First-principles data

substitutional N at the O site in amorphous InGaZnO₄, O site coordinated by one Ga (1.86 Å), one In (2.17 Å) and two Zn (2.18, 2.19 Å) in the pristine host by HSE06 (remark: a learned potential made the glass; not checked against measurements, and a related check on crystals missed; a single hole may be bound too weakly; one site in one model) → (1+/0) level's depth below the conduction band minimum 0.40 eV, (0/1-) level's depth below the conduction band minimum 0.68 eV, (1+/0) level relative to the valence band maximum 2.18 eV, (0/1-) level relative to the valence band maximum 1.90 eV
N_O in amorphous In-Ga-Zn-O (In:Ga:Zn = 4:1:1), O site coordinated by one Ga (2.00 Å), one Zn (2.07 Å) and two In (2.27, 2.30 Å) in the pristine host by DD-PBE0 (remark: a learned potential made the glass; not checked against measurements, and a related check on crystals missed; a single hole may be bound too weakly; one site in one model; includes a lasting rearrangement of the glass) → (1+/0) level's depth below the conduction band minimum 0.23 eV, (0/1-) level's depth below the conduction band minimum 0.85 eV, (1+/0) level relative to the valence band maximum 2.89 eV, (0/1-) level relative to the valence band maximum 2.26 eV